DFT results

Task: estimate the GGA-PBEsol result for the (100) surface of Rb2MgHF3 in Immm (8.1 Å film).
Answer: E_vac − E_VBM 4.4 eV

Task: estimate the LDA result for neutral V_Sn (site 2 of 2) in ZrTiSn2Se8 in No. 156 (48-atom cell, from the pure elements) (remark: doubtful: it includes the strain energy of another functional's geometry).
Answer: formation enthalpy 4.5 eV

Task: estimate the r²SCAN result for Ti8FeCo7 in No. 227 (far pair).
Answer: closest separation of the Fe atom pair 5.173 Å

Task: estimate the r²SCAN result for BaCoSe2O8 in No. 12 (remark: doubtful: two programs disagree under PBEsol).
Answer: lattice parameter β (conventional cell) 96.36 degrees

Q: What does OFR2 give for Hf2ZrNbN4 in No. 25?
A: The density of states N(E) averaged over approximately EF ± 0.4 eV is 0.330 states/eV per atom.

Task: estimate the TM result for CsRb2Ag3As2 in R-3m.
Answer: cell volume per atom 29 A^3/atom

Q: What does r²SCAN give for AgCd2AlSe4 in No. 121?
A: The calculated largest Eg near the Fermi energy is 1.306 eV and the calculated highest occupied to lowest unoccupied eigenvalue gap is 1.306 eV.

Q: What does HSE give for neutral V_Al (site 2 of 6) in Ru3CuAl6 in No. 38 (30-atom cell)?
A: The density of states N(E) averaged over approximately EF ± 0.4 eV is 0.272 states/eV per atom.